{"compound": "gaseous SiFBr⁺", "system": "doublet, cation of: bromofluorosilylene", "method": "ωB97X-D3(BJ)", "ZPE [eV]": 0.106}
{"compound": "clean amorphous HfO2 surface", "system": "reaction HfCl4 → HfCl3* + Cl* (dissociative adsorption), 1.19 nm² cell", "method": "r2SCAN+rVV10", "remark": "one patch of a glass that a learned potential made; charges from the smooth valence density", "Bader partial charge q of the O reaction center in the transition state [e]": -1.32, "Bader partial charge q of the Cl reaction center in the transition state [e]": -0.67}
{"compound": "Br loss from SiBr4* to give SiBr3* and Br* on Si-terminated C49-TiSi2(021) (a axis shortest, b axis longest)", "method": "harmonic transition-state theory on rev-vdW-DF2", "remark": "this method missed its lab check on barriers", "log10 of the forward rate constant in s⁻¹ at 200 °C": 11.1, "log10 of the forward rate constant in s⁻¹ at 300 °C": 11.5, "log10 of the forward rate constant in s⁻¹ at 400 °C": 11.7, "log10 of the site-normalized backward rate constant in s⁻¹ at unit coverages, 300 °C": -1.0, "common logarithm of the reaction probability per molecule striking the surface from the gas at 300 °C": -1.6}
{"compound": "Sigma-3 (110)/(114)[1-10] asymmetric tilt grain boundary in face-centered cubic Al", "method": "RPBE", "remark": "the same calculation in r2SCAN missed its lab check", "γGB [J/m2]": 0.265}
{"compound": "(211) facet of body-centred cubic Mo with 8.2 C atoms per 100 Å² placed on it at random and then annealed", "system": "mean of 2 samples, 146 Å² surface cell", "method": "r²SCAN", "mean Mo-C bond length at the interface with the substrate, added-atom bonds only [Å]": 2.17}
{"compound": "gas-phase dissociation MoCl3(PMe3) → MoCl3 + PMe3", "method": "PBE0-D3(BJ)//ωB97X-D3(BJ)", "remark": "not checked against measurements; a ground state's spin is unsure", "ΔE_diss(0 K) [eV]": 1.56}
{"compound": "monolayer α-In2Se3", "system": "at -4% biaxial strain, relaxed from a polar start, fourfold metal below and sixfold above", "method": "r²SCAN", "remark": "not checked against measurements; another form is lower than the polar one", "E_VBM − E_vac (top side) [eV]": -6.418, "E_CBM w.r.t. the vacuum above the top surface [eV]": -5.179}
{"compound": "one Zr atom on free-standing pristine monolayer 1T-TiS2", "system": "where it lands, in a periodic sheet of 48 atoms", "method": "r2SCAN+rVV10", "work function on the adatom side of the sheet [eV]": 4.68}
{"compound": "hydrogen-free a-SiOC containing 9 at.% carbon (Si42C10O64 cell)", "system": "one CO2 molecule, at one cell's bottleneck, in a ring of 10 Si, 1 C and 9 O atoms, centred 2.43 Å from the nearest atom of the undisturbed glass, closest contact C to O 2.52 Å", "method": "transition-state theory on r2SCAN+rVV10", "remark": "not checked against measurements; the glass is a bond-switching model; for the intact gas, which may also react with the glass; uncertain by an order of magnitude or more; a real film may be far more permeable", "decadic logarithm of the gas permeability coefficient in mol·m⁻¹·s⁻¹·Pa⁻¹ for that cell at infinite dilution and 200 °C": -19.8, "decadic logarithm of the gas permeability coefficient in mol·m⁻¹·s⁻¹·Pa⁻¹ for that cell at infinite dilution and 400 °C": -18.4, "decadic logarithm of the gas permeability coefficient in mol·m⁻¹·s⁻¹·Pa⁻¹ for that cell at infinite dilution and 900 °C": -17.0}
{"compound": "gaseous InMe3(thf)⁺", "system": "doublet, cation of: trimethyl(tetrahydrofuran)indium", "method": "ωB97X-D3(BJ)", "ZPE [eV]": 6.117}
{"compound": "beta-Si3N4", "system": "osmium substitutional on silicon (OsSi), net spin 0 μB at charge 0 and 1 μB at charge -1", "method": "r²SCAN", "remark": "such values missed their lab check", "reorganization energy in charge state 0, from the optimized geometry of charge state -1 [eV]": 0.80, "S (q = 0, from the q = -1 geometry)": 19, "ħΩ (charge 0, 0/-1 configuration coordinate) [meV]": 33, "reorganization energy in charge state -1, from the optimized geometry of charge state 0 [eV]": 0.77, "S (q = -1, from the q = 0 geometry)": 19, "ħΩ (charge -1, 0/-1 configuration coordinate) [meV]": 33}
{"compound": "w-AlN", "system": "carbon interstitial (C_i), charge +4", "method": "r²SCAN", "remark": "such values missed their lab check, which had only other elements", "Al 2p core-electron binding energy shift ΔCEBE referenced to defect-free bulk (initial-state model, mean of 3 atoms at a distance of 2.2 Å from the defect centre) [eV]": 2.66, "Al 2p core-electron binding energy shift ΔCEBE referenced to defect-free bulk (initial-state model, mean of 3 atoms at a distance of 2.7 Å from the defect centre) [eV]": 2.11, "Al 2p core-electron binding energy shift ΔCEBE referenced to defect-free bulk (initial-state model, mean of 2 atoms at a distance of 3.9 Å from the defect centre) [eV]": 2.46}
{"compound": "pair of bare W(110) and, as its reference, amorphous SiO2 with 4.1 OH/nm²", "system": "initial uptake of (cyclopentadienyl)tris(dimethylamido)hafnium after the inhibitor trichloro(propyl)silane (100 Pa; a layer with a one-molecule gap in each cell wherever it stays), precursor at 10 Pa", "method": "transition-state theory on r2SCAN+rVV10 (no better than guessing on published processes)", "remark": "this method missed its lab check on sticking probabilities; first steps on ideal surfaces, not a film's selectivity; one patch of a glass that a learned potential made; the slab has a lower form; this approach missed its lab check on selectivity; uptake on W(110) is rough", "log10(R_W(110)/R_SiO2) for uptake at 150 °C": 0.0, "log10(R_W(110)/R_SiO2) for uptake at 250 °C": 0.0}
{"compound": "AlEt3 adsorbed on bare β-Ga2O3(010)", "system": "coverage 0.73 per nm², intact", "method": "r2SCAN+rVV10", "remark": "partly dissociated, with a bond stretched by over 18%; the surface is metastable, as it has a lower form; at best metastable, as a reacted form is lower in r2SCAN+rVV10", "d_min(C_ads-Ga_surf) [Å]": 2.06, "d_min(Al_ads-O_surf) [Å]": 1.79, "largest change in d(Al–C) from the free to the adsorbed molecule [Å]": 0.480, "largest change in d(C–H) from the free to the adsorbed molecule [Å]": 0.027}
{"compound": "amorphous mixed oxide of indium, gallium and zinc in the atomic proportions 2:2:1", "system": "Ga atom (bonded to 4 O; 2.82 Å from the defect) at interstitial H (charge -1; as a hydroxyl; nearest metals Zn at 2.5 Å, Ga at 2.5 Å, In at 2.7 Å, Ga at 2.8 Å and Ga at 2.8 Å)", "method": "r²SCAN", "remark": "such values missed their lab check; a learned potential made the glass; metals trap two of the electrons, and in HSE06 such forms are almost never as stable as charge +1", "⁷¹Ga quadrupole coupling constant (C_Q) [MHz]": 20.6, "electric-field-gradient (EFG) asymmetry η": 0.35}
{"compound": "hydroxylated α-cristobalite SiO2(101) (single silanols, 4.9 OH/nm²)", "system": "C atom (in C6H21HfN3O4Ta; bonded to 3 H and N; one of 6 alike) of the adsorbed product of the step Ta-O-H* + Hf(NMe2)4 → Ta-O-Hf(NMe2)3* + HNMe2 (earlier: TaCl5 binds at O-H and loses Cl as HCl, then H2O replaces the grafted group's Cl with OH, releasing HCl (four times)), coverage 0.61 per nm²", "method": "PBEsol ΔSCF on r2SCAN+rVV10 geometries", "remark": "its lab check passed, but had no case like this; the product may have lower forms", "C 1s binding energy (referenced to the vacuum level of the adsorbate-free surface, calibrated to one measured line) [eV]": 290.52}